Within r2SCAN meta-GGA, Tb3CeNa4S8 (space group R-3m) is found to have a shortest Tb–S distance of 2.76 Å, a shortest Ce–S distance of 2.83 Å and a shortest Na–S distance of 2.89 Å.
Within r2SCAN meta-GGA, Fe6Nb7B8 (space group P6/m) is found to have a B–B nearest-neighbor distance of 1.84 Å, a shortest Fe–B distance of 2.18 Å and a shortest Nb–B distance of 2.39 Å.
Al5PtRhCa (space group Imm2) was studied in r2SCAN meta-GGA, where its shortest Rh–Al distance equals 2.37 Å, its shortest Pt–Al distance equals 2.43 Å and its shortest Ca–Pt distance equals 3.20 Å.
LaScPt2Ga2 (space group P-3m1) was studied in r2SCAN meta-GGA, where its shortest Pt–Ga distance equals 2.56 Å, its shortest Sc–Ga distance equals 2.91 Å and its shortest La–Pt distance equals 3.31 Å.